LAK run on ordered Cd2Ge0.5Si0.5O4 (P2/m) (remark: doubtful) finished: hole mass (harmonic mean over directions) = 2.857 m_e
HSE06+D3 run on neon (Im-3m) (remark: doubtful: two programs disagree under rVV10) finished: hole mass (harmonic mean over directions) = 4.824 m_e
WC run on BiRbSTe (R3m) (remark: doubtful) finished: hole mass (harmonic mean over directions) = 0.336 m_e
rVV10 run on C10H10Ru (Pnma), +4.5% shear strain between [100] and [001] (remark: doubtful: the cell isn't fully relaxed) finished: hole mass (harmonic mean over directions) = 4.767 m_e, energy relative to the unstrained cell = 0.594 meV/atom, shear stress = 0.450 GPa
PBEsol run on MgCd3Zn2Se6 (Cm), -0.5% biaxial strain in the (001) plane finished: hole mass (harmonic mean over directions) = 0.255 m_e, energy relative to the unstrained cell = 0.363 meV/atom, mean in-plane stress, positive in tension = -0.357 GPa
rev-vdW-DF2 run on HfZrO4 (P-4m2), +1.2% biaxial strain in the (001) plane (remark: doubtful) finished: hole mass (harmonic mean over directions) = 1.432 m_e
r2SCAN run on Sr6TeS4Se (C2/m), at 1.5 GPa finished: hole mass (harmonic mean over directions) = 0.532 m_e
LDA run on platinum dinitride (Pa-3), -0.5% biaxial strain parallel to (111) finished: hole mass (harmonic mean over directions) = 0.278 m_e, energy relative to the unstrained cell = 0.882 meV/atom, mean in-plane stress, positive in tension = -2.871 GPa
r2SCAN run on TiZr2SrBa2O9 (P-3m1), at the lattice parameters of Ba2SrZr2PbO9 (remark: doubtful) finished: hole mass (harmonic mean over directions) = 1.324 m_e
TPSS run on HgK2GeSe4 (I-42m) (remark: doubtful) finished: hole mass (harmonic mean over directions) = 1.108 m_e
r2SCAN run on Ag3NO3Se (R3c), under uniaxial strain of +1% in the [1-100] direction (remark: doubtful) finished: hole mass (harmonic mean over directions) = 1.514 m_e
mBJ run on AlTlAgLiS4 (I-4) finished: hole mass (harmonic mean over directions) = 2.055 m_e
r2SCAN run on chalcopyrite silver thioaluminate, +4.5% [110]/[001] shear strain finished: hole mass (harmonic mean over directions) = 0.993 m_e, energy relative to the unstrained cell = 3.304 meV/atom, shear stress = 1.132 GPa
SCAN run on RhPbNaH6 (F-43m) finished: hole mass (harmonic mean over directions) = 1.006 m_e
PBEsol run on lead monotelluride (P6_3mc), at the lattice parameters of HgTe (remark: doubtful: the gap is so narrow that the bands may be inverted) finished: hole mass (harmonic mean over directions) = 0.308 m_e; vs measured: unstrained PbTe (halite, Fm-3m): hole mass = 0.14 m_e (density-of-states)
PBEsol run on InKCl3 (R-3) finished: hole mass (harmonic mean over directions) = 1.375 m_e, shear modulus (Hill average) = 5.75 GPa, Young's modulus (Hill average) = 15.68 GPa, elastic constant C11 = 32.42 GPa, elastic constant C12 = 18.79 GPa